When substitutional Nb on the In site in phi-In2Ag (1 out of 16) is calculated with r2SCAN meta-GGA, the density of states within about 0.4 eV of the Fermi level is 0.449 states/eV per atom.

We ran r²SCAN+SOC on Mg4IrPtAl2 (P-6m2) and found that its density of states within about 0.4 eV of the Fermi level is 0.410 states/eV per atom.

We ran GFN1-xTB (tight binding) on substitutional Ta on the Nb site (site 2 of 2) in SnNb3S6 (P6322, no. 182) (1 out of 12) and found that its density of states within about 0.4 eV of the Fermi level is 0.790 states/eV per atom.

We ran BEEF-vdW on a neutral Sc antisite on the Mg site in Sc2La5Mg (I4mm, no. 107) (32 atoms per supercell) and found that its density of states within about 0.4 eV of the Fermi level is 1.399 states/eV per atom.

We ran DFT (PBEsol) on a neutral Nb antisite on the Ti site (next to 6 Nb and 8 Ti) in NbTi (I4/mmm, no. 139) (32 atoms per supercell) and found that its density of states within about 0.4 eV of the Fermi level is 1.617 states/eV per atom.

When substitutional In on the Bi site (next to 8 Bi and 4 Ca) in Bi6LaCa (P4/mmm, no. 123) (1 out of 24) is calculated with TM, the density of states within about 0.4 eV of the Fermi level is 0.571 states/eV per atom.

When substitutional As on the Sn site in Sn2MnZr3Hf3 (P-62m, no. 189) (As doping level: 25%) is calculated with SCAN+rVV10, the density of states within about 0.4 eV of the Fermi level is 0.951 states/eV per atom.

When substitutional Mo on the Ge site (site 1 of 3) in IrGe4 (P3121, no. 152) (1 out of 24) is calculated with HSE06 hybrid DFT, the density of states within about 0.4 eV of the Fermi level is 0.202 states/eV per atom.

When substitutional Ag on the Ni site in Ni6Pd2PtCa3 (C2/m, no. 12) (1 out of 18) is calculated with r2SCAN meta-GGA, the density of states within about 0.4 eV of the Fermi level is 0.709 states/eV per atom, the spin polarisation near the Fermi level is -46.79 %, the net spin moment of the cell is 8.032 μB and the largest spin moment on one atom is 0.582 μB.

We ran SG4 on a neutral W vacancy (site 2 of 2) in NbW4MoC6 (P-6m2) (48-atom cell) and found that its density of states within about 0.4 eV of the Fermi level is 0.289 states/eV per atom.

We ran OFR2 on substitutional Y on the Ca site in Al4MgCa (F-43m, no. 216) (1 out of 8) (remark: doubtful) and found that its density of states within about 0.4 eV of the Fermi level is 0.529 states/eV per atom.

We ran HSEsol on Zn7Pd (Fm-3m, no. 225) and found that its density of states within about 0.4 eV of the Fermi level is 0.195 states/eV per atom.

When Mg9LaRh3 (P-1) is calculated with DFT (PBEsol), the density of states within about 0.4 eV of the Fermi level is 0.655 states/eV per atom.

When a neutral native N interstitial in Mn6N (C2/m, no. 12) (28 atoms per supercell) is calculated with SCAN, the density of states within about 0.4 eV of the Fermi level is 1.115 states/eV per atom.

When Al8AsP3Sb4 (R-3m, no. 166) is calculated with DFT (PBEsol), the density of states within about 0.4 eV of the Fermi level is 0.347 states/eV per atom and the energy of mixing from Al2AsSb and Al2PSb in the R-3m structure is 3.110 meV/atom.

When substitutional P on the N site in anti-ReO3-type trisodium nitride (1 out of 8) is calculated with r2SCAN meta-GGA, the density of states within about 0.4 eV of the Fermi level is 0.569 states/eV per atom.